Calculated properties

Al3Ir4Sc (P4/mmm, tetragonal)
functional: DFT-r2SCAN
second-order elastic constant C11: 385 GPa
second-order elastic constant C12: 124 GPa
second-order elastic constant C13: 186 GPa
second-order elastic constant C33: 306 GPa
second-order elastic constant C44: 130 GPa
second-order elastic constant C66: 114 GPa

CaTiN2 (Pmmn)
functional: DFT-r2SCAN
second-order elastic constant C44: 82.6 GPa
second-order elastic constant C55: 48.4 GPa
second-order elastic constant C66: 123 GPa

MoTaCa2O6 (P21/m, monoclinic)
functional: r²SCAN+U
second-order elastic constant C44: 84.8 GPa
second-order elastic constant C55: 114 GPa
second-order elastic constant C66: 69.7 GPa
second-order elastic constant C15: 13.2 GPa
second-order elastic constant C25: -3.9 GPa
second-order elastic constant C35: -6.4 GPa

MnNi7 (Fm-3m)
functional: DFT-r2SCAN
second-order elastic constant C11: 286 GPa
second-order elastic constant C12: 163 GPa
second-order elastic constant C44: 144 GPa

IrRhSrAs2 (I-4m2, tetragonal)
functional: DFT-r2SCAN
second-order elastic constant C11: 190 GPa
second-order elastic constant C12: 85.9 GPa
second-order elastic constant C13: 59.9 GPa
second-order elastic constant C33: 103 GPa
second-order elastic constant C44: 15.9 GPa
second-order elastic constant C66: 86.3 GPa

C8H12NNaO10 (P-1, triclinic)
functional: r²SCAN+rVV10
second-order elastic constant C44: 10.6 GPa
second-order elastic constant C55: 4.7 GPa
second-order elastic constant C66: 5.9 GPa
second-order elastic constant C14: -1.5 GPa
second-order elastic constant C15: 0.1 GPa
second-order elastic constant C16: -0.8 GPa

GaO (Immm)
functional: DFT-r2SCAN
second-order elastic constant C11: 147 GPa
second-order elastic constant C12: 123 GPa
second-order elastic constant C13: 41.4 GPa
second-order elastic constant C22: 196 GPa
second-order elastic constant C23: 81.8 GPa
second-order elastic constant C33: 218 GPa

AlAsO4 (aluminum orthoarsenate) (Cmmm, orthorhombic)
functional: DFT-r2SCAN
second-order elastic constant C44: 150 GPa
second-order elastic constant C55: 207 GPa
second-order elastic constant C66: 82.1 GPa

Y(HSeO3)(SeO3)·2H2O (P212121, orthorhombic)
functional: r²SCAN+rVV10
second-order elastic constant C11: 101 GPa
second-order elastic constant C12: 24.9 GPa
second-order elastic constant C13: 23.3 GPa
second-order elastic constant C22: 93.0 GPa
second-order elastic constant C23: 15.1 GPa
second-order elastic constant C33: 51.2 GPa

SnCaBa2S4 (P2/m, monoclinic)
functional: r²SCAN+rVV10
second-order elastic constant C11: 89.1 GPa
second-order elastic constant C12: 29.8 GPa
second-order elastic constant C13: 40.6 GPa
second-order elastic constant C22: 86.3 GPa
second-order elastic constant C23: 40.2 GPa
second-order elastic constant C33: 81.2 GPa

Sr2BiSbO6 (C2/m)
functional: DFT-r2SCAN
second-order elastic constant C44: 62.3 GPa
second-order elastic constant C55: 67.2 GPa
second-order elastic constant C66: 22.6 GPa
second-order elastic constant C15: 9.1 GPa
second-order elastic constant C25: -13.8 GPa
second-order elastic constant C35: -22.4 GPa

Zn3AgSc2 (Fmmm, orthorhombic)
functional: DFT-r2SCAN
second-order elastic constant C44: 62.9 GPa
second-order elastic constant C55: 37.9 GPa
second-order elastic constant C66: 37.8 GPa

CsCrBr3 (caesium chromium tribromide) (C2/c, monoclinic)
functional: r²SCAN+U+rVV10
second-order elastic constant C46: 0.6 GPa

Be3Al2Si6O18 (beryllium aluminium silicate) (P6/mcc, hexagonal)
functional: DFT-r2SCAN
second-order elastic constant C11: 313 GPa
second-order elastic constant C12: 132 GPa
second-order elastic constant C13: 124 GPa
second-order elastic constant C33: 289 GPa
second-order elastic constant C44: 65.7 GPa
experimental value: C11 = 310 GPa (beryl), C12 = 128.9 GPa (hexagonal, single crystal, 298 K), C13 = 118.5 GPa (hexagonal, single crystal, 298 K), C33 = 283.4 GPa (hexagonal, single crystal, 298 K), C44 = 66.1 GPa (hexagonal, single crystal, 298 K)

B2 MgAu (Pm-3m)
functional: DFT-r2SCAN
second-order elastic constant C11: 112 GPa
second-order elastic constant C12: 82.6 GPa
second-order elastic constant C44: 57.1 GPa

C6H18N2O10Te2V2 (P21/c, monoclinic)
functional: r²SCAN+U+rVV10
second-order elastic constant C46: -0.7 GPa

NbTi2Te (P4/mmm, tetragonal)
functional: DFT-r2SCAN
second-order elastic constant C11: 221 GPa
second-order elastic constant C12: 96.2 GPa
second-order elastic constant C13: 70.5 GPa
second-order elastic constant C33: 289 GPa
second-order elastic constant C44: 57.8 GPa
second-order elastic constant C66: 70.9 GPa

ZnCuYCa (P4mm, tetragonal)
functional: DFT-r2SCAN
second-order elastic constant C11: 83.9 GPa
second-order elastic constant C12: 31.1 GPa
second-order elastic constant C13: 32.2 GPa
second-order elastic constant C33: 90.2 GPa
second-order elastic constant C44: 27.9 GPa
second-order elastic constant C66: 32.6 GPa

CrAlLa2S6 (P21/c, monoclinic)
functional: DFT-r2SCAN
second-order elastic constant C44: 56.9 GPa
second-order elastic constant C55: 43.1 GPa
second-order elastic constant C66: 39.3 GPa
second-order elastic constant C15: -3.5 GPa
second-order elastic constant C25: -2.2 GPa
second-order elastic constant C35: 5.7 GPa

PtIr2V (Ama2, orthorhombic)
functional: DFT-r2SCAN
second-order elastic constant C11: 582 GPa
second-order elastic constant C12: 202 GPa
second-order elastic constant C13: 210 GPa
second-order elastic constant C22: 569 GPa
second-order elastic constant C23: 190 GPa
second-order elastic constant C33: 559 GPa

Ta2S (Pbcm, orthorhombic)
functional: DFT-r2SCAN
second-order elastic constant C11: 352 GPa
second-order elastic constant C12: 105 GPa
second-order elastic constant C13: 80.0 GPa
second-order elastic constant C22: 262 GPa
second-order elastic constant C23: 103 GPa
second-order elastic constant C33: 252 GPa

Ga3LaCaOS6 (P21, monoclinic)
functional: DFT-r2SCAN
second-order elastic constant C46: 0.6 GPa

Ag3PdSr2 (Pmm2, orthorhombic)
functional: DFT-r2SCAN
second-order elastic constant C44: 15.0 GPa
second-order elastic constant C55: 18.3 GPa
second-order elastic constant C66: 19.9 GPa

CuNi2Ti3P6O24 (P1, triclinic)
functional: r²SCAN+U
second-order elastic constant C45: 5.5 GPa
second-order elastic constant C46: -7.3 GPa
second-order elastic constant C56: 5.9 GPa